Computed values

hydroxylated m-HfO₂(1̄11) with terminal and bridging OH coverages of 2.3 and 2.3 nm⁻², N atom (in C2H7N, which has no bond to the surface; bonded to H and 2 C; donating an H bond to O) of reacted Zr(NMe2)4 (split into C6H18N3Zr (on Hf and O) and C2H7N (with H from the slab, with no bond to the surface)), surface concentration Γ = 0.76 nm⁻² | PBEsol ΔSCF on r2SCAN+rVV10 geometries (remark: its lab check passed, but had no case like this; other products may be lower) | N 1s core ionization energy (relative to the vacuum level of the surface with no adsorbate, calibrated using one experimental peak): 403.84 eV